Computed values

With r2SCAN, we obtain for the (10-10) surface of ScZrTa2N4 [P-3m1] a work function of 3.34 eV. Calculations on ZnBeTe2 [P3m1] with r2SCAN yield a modulus of rigidity (G) of 31 GPa and a modulus of elasticity of 78 GPa. With r2SCAN, for the best-conducting or the mean polarisation, we obtain for Al2WN3 [P3m1] an interband onset energy (interband ε₂ = 1, best-conducting or average polarisation) of 0.44 eV. Calculations on CuPtO2 [Pmna, orthorhombic] with r2SCAN+rVV10 yield a formation enthalpy of -0.70 eV atom⁻¹. With HSE06, we obtain for palladium diarsenide (PdAs2) [C2/c, monoclinic] a computed Eg^dir of 0.92 eV. With HSE06, we obtain for Ca2ScIn2GaO8 [Pmc21, orthorhombic] a computed Eg^dir of 4.49 eV, a density of 5.58 g/cm^3 and a decomposition energy ΔEd (compound minus competing phases) of 32 meV per atom. With PBEsol, we obtain for Sc2GaGeO2(103) surface [P-4m2, tetragonal] an E_surf of 1.15 J/m². With r2SCAN, we obtain for SrPtSb [P-6m2] a phonon-limited resistivity along the most conductive direction at 300 K of 18.69 μΩ·cm, a ratio of the resistivity along the least conductive direction to that along the most conductive of 5.68, a r2SCAN electron-phonon resistivity at 77 K in the Ziman approximation of 5.64 μΩ·cm, a r2SCAN phonon-limited TCR at 300 K of 0.342 % per K, a τ_Drude (300 K, r2SCAN) of 8.3 fs and an unscreened plasma frequency ωp from the r²SCAN functional of 4.79 eV. With r2SCAN+rVV10, we obtain for sodium tetrachlorobismuthate (NaBiCl4) [P21212, orthorhombic] a computed Eg^dir of 3.93 eV. With PBEsol, we obtain for Sc2PbN [P63/mmc, hexagonal] a formation enthalpy of -1.31 eV atom⁻¹. With r2SCAN+rVV10, we obtain for CaZr3S6 [C2/m] a magnetic moment per atom of 0.00 μ_B/atom. Calculations on OsBeGe(10-10) surface [P3112, trigonal] with r2SCAN (remark: may be polar) yield an E_surf of 2.09 J/m².